Computed values

We ran DFT-PBE on delta′-Ti2N and found that its density of states within about 0.2 eV of the Fermi level is 0.416 states/eV per atom.
We ran r²SCAN+rVV10 on the (010) surface of TiMo2 in Fmmm (11.4 Å thick) and found that its density of states within about 0.2 eV of the Fermi level is 1.013 states/eV per atom.
When the (001) surface of NiSi in Pmmn (14.0 Å thick) is calculated with DFT (LDA), the density of states within about 0.2 eV of the Fermi level is 0.407 states/eV per atom.
When the (100) surface of NbMo2 in Fmmm (6.3 Å film) is calculated with DFT-r2SCAN, the density of states within about 0.2 eV of the Fermi level is 1.219 states/eV per atom.